DFT results

At the optPBE-vdW level, a silver dopant on a niobium site (Ag_Nb) (site 3 of 3) in 4H-NbSe2 (substitution level 1/12) shows a substitutional energy of 3.65 eV.
According to DFT (LDA), the (110) surface of RbUAuTe3 [Cmcm] (12.5 Å film) has a density of states N(E) averaged over approximately E_F ± 0.2 eV of 1.638 states/eV per atom, a spin polarization near E_F of 100 % and a largest local spin magnetic moment μ_spin of 2.061 μB.
According to PET-OMAD-S (machine-learned potential), a two-dimensional (2D) nanosheet of monoclinic NbMo2S5Se [Cm] (1L nanosheet) (remark: doubtful: it includes the strain energy of another functional's geometry) has a formation energy of -0.98 eV/atom.
According to DFT-PBEsol, monoclinic Cu2PbS2Se [Cm] has a volume of 21.5 Å^3/atom.
At the DFT-PBEsol level, the (100) tetragonal Ti4NbGa3 surface [I4/mmm] (film 10.9 angstroms in thickness) shows a surface energy per unit area of 2.04 J/m².
At the DFT-r2SCAN level, orthorhombic Ca2Y4Ag3 [Amm2] shows a ρ of 4.995 g/cm³, a mean nearest-neighbour distance of 2.957 angstrom, an a-axis lattice constant of 5.016 angstrom, a unit cell dimension b of 13.28 angstrom, a lattice parameter c of 7.579 angstrom and an average bond length from Ca to its 4 closest atoms of 3.049 angstrom.
According to r2SCAN+D3(BJ)-ATM, the (010) surface of BaSrGe2 [Pmc21] (18.8 Å film) has a density of states N(E) averaged over approximately E_F ± 0.2 eV of 0.537 states/eV per atom.
At the DFT-PBEsol level, the (11-20) rhombohedral KN3 surface [R-3m] (film 4.1 angstroms in thickness) shows an ionisation energy of 5.29 eV.